Computed values

DFT-r2SCAN gives Y8Al3N6 (P-3m1) a mass per unit volume of 5.12 g/cm3, an energy above the lowest-energy combination of other phases of 74 meV/atom, an atomization energy per atom of 5.74 eV atom⁻¹ and a N(E_F) of 0.15 per eV per atom.
r2SCAN+rVV10 predicts that La4Rh3 (I-43d) has a mass per unit volume of 8.07 g/cm3, an energy above the lowest-energy combination of other phases of -11 meV/atom, an atomization energy per atom of 5.62 eV atom⁻¹ and a N(E_F) of 0.72 per eV per atom.
DFT-r2SCAN gives LiC2 (P6/mmm) a mass per unit volume of 2.57 g/cm3, an energy above the lowest-energy combination of other phases of 215 meV/atom, an atomization energy per atom of 5.45 eV atom⁻¹ and a N(E_F) of 0.07 per eV per atom.
DFT-r2SCAN predicts that KBF4 (Ia-3d) has a mass per unit volume of 2.26 g/cm3, an energy above the lowest-energy combination of other phases of 64 meV/atom and an atomization energy per atom of 4.95 eV atom⁻¹. In experiments on KBF4 (Pnma), the density is 2.55 g/cm³ (298 K).
r2SCAN+rVV10 gives InSbS4 (P2/m) a mass per unit volume of 4.39 g/cm3, an energy above the lowest-energy combination of other phases of 68 meV/atom and an atomization energy per atom of 3.33 eV atom⁻¹.
DFT-r2SCAN gives CuAlSi2N4 (Pc) a mass per unit volume of 4.26 g/cm3, an energy above the lowest-energy combination of other phases of 85 meV/atom and an atomization energy per atom of 5.57 eV atom⁻¹.
r2SCAN+rVV10 gives BiZnHf2Ti3NbO16 (P-1) a mass per unit volume of 6.89 g/cm3, an energy above the lowest-energy combination of other phases of 59 meV/atom and an atomization energy per atom of 6.44 eV atom⁻¹.
DFT-r2SCAN gives Li7Sr8Mg3Ga8Al14N31 (P1) a mass per unit volume of 4.24 g/cm3.